DFT results

Compound; Case; Method; Remark; +2/+1 trap level above the valence band edge of 4H-SiC [eV]; +1/0 trap level above the valence band edge of 4H-SiC [eV]
substitutional P on the C site with added H near the SiO2/4H-SiC{0001} interface; 3.8 Å deep in 4H-SiC, interface 1, Si-face (0001) 4H-SiC/SiO2; r²SCAN; "one site in one model; a metastable level in HSE06; the passivant doesn't stay bonded at the defect; the same calculation in HSE06 missed its lab check"; 1.48; 0.46